- hole carrier in MgO with applied lattice strains of +1% and +1%: VASP (tuned hybrid, single points) optical trap depth E_opt 1.89 eV